| Formula | Symmetry | Functional | Volume [Å³/atom] |
|---|---|---|---|
| Rh<sub>6</sub>ScY<sub>5</sub> | Cmmm | r²SCAN | 19 |
| Zn<sub>3</sub>Cu<sub>2</sub>Zr | P6<sub>3</sub>/mmc | r²SCAN | 15 |
| Tl2CdSnO6 | R3 | r²SCAN | 14 |
| PtCuLa<sub>4</sub>Ra<sub>2</sub>O<sub>10</sub> | Cmmm | r2SCAN+U | 16 |
| ordered ScCd<sub>0.2</sub>Zn<sub>0.8</sub> | P4/mmm | r²SCAN | 19 |
| Ru<sub>12</sub>La<sub>2</sub>As<sub>7</sub> | P-6 | r²SCAN | 16 |
| GaBaSbF | P4/nmm | r2SCAN+rVV10 | 24 |
| TaSr<sub>2</sub>LiN<sub>3</sub>F | Pbca | r²SCAN | 15 |
| PdEu<sub>2</sub>SrO<sub>5</sub> | P4/mbm | r²SCAN | 14 |
| Am<sub>3</sub>AcN<sub>4</sub> | Cmmm | r²SCAN | 17 |
| La2GdMg3Pt2Au | Amm2 | r²SCAN | 23 |
| Sr4Cu2Au5 | P2/m | r²SCAN | 25 |
| PtIr<sub>3</sub>Sr<sub>2</sub>Si<sub>4</sub> | P-4m2 | r²SCAN | 18 |
| La4Ag2Au5 | P2/m | r²SCAN | 25 |
| GaPtRh<sub>4</sub> | Cmmm | r²SCAN | 14 |
| GaAg<sub>2</sub>MgBa | Imm2 | r²SCAN | 25 |